Within r²SCAN, the V-Ni compound VNi7 (space group Fm-3m, #225) is found to have a mean Bader atomic volume of vanadium of 9.2 Å³ and a mean Bader atomic volume of nickel of 10.9 Å³. Ba5 Bi2 O1 S1 (space group P4/mmm, #123) was studied in r2SCAN+rVV10, where its nearest-neighbour Ba–O distance equals 2.58 angstrom, its nearest-neighbour Ba–S distance equals 3.03 angstrom and its nearest-neighbour Ba–Bi distance equals 3.59 angstrom. Within r²SCAN, yttrium cobalt germanide (YCoGe2) (space group Cmcm, #63) is found to have a calculated VBM–CBM gap of 0.00 eV. the In-Sn-Bi compound In2Sn5Bi2 (space group C2/m, #12) was studied in HSE06, where its calculated VBM–CBM gap equals 0.00 eV. Within r2SCAN+U, NaVF4 (space group P21/c) is found to have an enthalpy of formation of -3.17 eV atom⁻¹. FeCoGe4 (space group I4/mcm) was studied in r²SCAN, where its nearest-neighbour Co–Ge distance equals 2.50 angstrom and its nearest-neighbour Fe–Ge distance equals 2.57 angstrom. Within r2SCAN+U, calcium silver nickel oxide (CaAg3Ni4O12) (space group Im-3, #204) is found to have a magnetic polarization J of 0.18 T and a spin polarization P at the Fermi energy of 100 %. Within r²SCAN, the Ba-Ca-Pt compound Ba2CaPt2 (space group Immm, #71) is found to have a barium electric field gradient (V_zz) of -3.72 ×10²¹ V/m², a η of the EFG at Ba of 0.68, a magnitude of C_Q(Ba) of 21.2 MHz, a frequency of the uppermost Ba NQR line of 11.4 MHz, a calcium electric field gradient (V_zz) of 6.23 ×10²¹ V/m² and a η of the EFG at Ca of 0.23. Within r²SCAN, the Mg-Pd-Ag-In compound Mg3Pd2AgIn3 (space group P-62m, #189) is found to have an enthalpy of formation of -0.39 eV atom⁻¹. strontium aluminum germanide (SrAl3Ge3) (space group R-3, #148) was studied in r²SCAN, where its bare plasma frequency ω_pl equals 2.79 eV, its square root of the mean-square Fermi velocity equals 4.80 ×10⁵ m/s, its ρ_0 × λ equals 34.5 ×10⁻¹⁶ Ω m², its ħω_p,min equals 2.03 eV, its max. plasma freq. equals 3.10 eV and its ρλ product along the best axis equals 27.8 ×10⁻¹⁶ Ω m². Hf4GaP (space group I422) was studied in r²SCAN, where its Hf 5d electron count per atom (filled states) equals 3.1, its E_F-referenced center of mass of the occupied Hf 5d partial DOS equals -1.73 eV, its Ga 4s electron count per atom (filled states) equals 1.1, its E_F-referenced center of mass of the occupied Ga 4s partial DOS equals -6.72 eV, its Ga 4p electron count per atom (filled states) equals 2.5 and its E_F-referenced center of mass of the occupied Ga 4p partial DOS equals -2.87 eV. Within r²SCAN, the Sr-Pd-Tl compound SrPd3Tl2 (space group P6/mmm, #191) is found to have a DOS at E_F of 0.24 per eV per atom. Sc7Sn3N2 (space group I4/mmm) was studied in r²SCAN, where its spectral position of the reflectivity minimum equals 430 nm and its R at the reflectance dip equals 37 %. Within r²SCAN, Al1 Na4 O6 Sb1 (space group C2, #5) is found to have an electron density-of-states effective mass of 0.42 m0, an effective density of states in the conduction band at 300 K of 6.8e+18 cm^-3, a spacing of the two lowest CBs of 3.78 eV, a valence-band hole effective mass of 11 m0, a density of states effective mass of holes of 20 m0 and a N_V (300 K) of 2.2e+21 cm^-3. Mo3Al8 (space group C2/m) was studied in r²SCAN, where its Re ε_r at 633 nm wavelength equals 23 and its ε″(633 nm) equals 17. Rb2 S1 Se1 Si1 Te1 (space group C2/m, #12) was studied in r2SCAN+rVV10, where its hole effective mass along [010] equals 1.1 m0, its hole effective mass m_h* at 14° from the (001) normal equals 2.0 m0 and its m_h at 14° to [100] equals 5.6 m0.